DFT results

- Hf surface vacancy on FeB-structured HfSi(110) with mixed Hf–Si termination, non-reconstructed surface: DFT (r2SCAN) (remark: not checked against measurements; another, rearranged cut of this plane is lower; this ideal face wouldn't be stable in equilibrium) Vineyard pre-exponential factor of the jump rate along [001] 62 THz, absolute value of the imaginary vibrational frequency at the transition state, along [001] 1.8 THz
- a-In-Ga-O (cation ratio In:Ga = 1:2), O atom (bonded to 3 Ga; 3.17 Å from the defect) at an O vacancy holding one H (charge -1; as H on metal; the missing O was bonded to 1 In and 3 Ga; nearest metals In at 2.0 Å, Ga at 2.1 Å, Ga at 2.2 Å, Ga at 2.4 Å and Ga at 3.2 Å): LAK on r2SCAN geometries (remark: such values missed their lab check; a learned potential made the glass; metals trap two of the electrons, and in HSE06 such forms are almost never as stable as charge +1) ¹⁷O quadrupolar coupling constant C_Q 4.06 MHz
- gas-phase reaction e + CrO → Cr⁺ + O + 2e: B2GP-PLYP-D3(BJ)//ωB97X-D3(BJ) (remark: not checked against measurements; spin-contaminated) thermochemical threshold at 0 K 10.72 eV
- one excess Mo atom in amorphous Si-rich silicon nitride (SiN) hydrogenated to 13 at.% H, charge state 0, averaged over the lowest-energy site in each cell: PBEsol on r2SCAN geometries (remark: not checked against measurements; the glass is a bond-switching model) dissolution energy relative to bulk Mo 2.05 eV, solution energy referenced to the isolated Mo atom -5.06 eV
- amorphous InGaZnO$_4$ quenched at 3 K/ps, In atom (with a share of the trapped electrons; neighbours O at 2.06, 2.20, 2.27 and 2.54 Å; nearest metal In at 2.88 Å; 1.86 Å from the defect) at an O vacancy (charge 0; the missing O was bonded to 3 In; nearest metals In at 1.9 Å, In at 2.0 Å, In at 2.1 Å, Zn at 2.9 Å and Ga at 3.4 Å): HSE06 on r2SCAN geometries (remark: such values missed their lab check, which had only other elements; a learned potential made the glass; the sign means little, as η is near 1) C_Q (e²qQ/h) of ¹¹⁵In 320 MHz, EFG tensor asymmetry 0.93
- gas-phase dissociative ionization e⁻ + InCl(NMe2) → In(NMe2) + Cl⁺ + 2 e⁻: ωB97M-V//ωB97X-D3(BJ) (remark: not checked against measurements) thermochemical threshold at 0 K 15.45 eV
- cyclopentadiene molecule adsorbed on the (111) face of platinum: rev-vdW-DF2 (remark: this method missed its lab check on binding energies) ΔG of adsorption at 200 °C and a pressure of 10 Pa, harmonic adsorbate model -0.92 eV, ΔG of adsorption at 300 °C and a pressure of 10 Pa, harmonic adsorbate model -0.63 eV, ΔG of adsorption at 400 °C and a pressure of 10 Pa, harmonic adsorbate model -0.34 eV
- amorphous oxide with a metal composition of In:Ga:Zn = 2:1:1, O atom (bonded to 1 In and 2 Ga; 3.60 Å from the defect) at interstitial H (charge +1; as a hydroxyl; nearest metals Ga at 2.5 Å, In at 2.7 Å, In at 3.0 Å, In at 3.3 Å and Zn at 3.5 Å): HSE06 on r2SCAN geometries (remark: such values missed their lab check; a learned potential made the glass) ¹⁷O quadrupolar coupling constant C_Q 5.29 MHz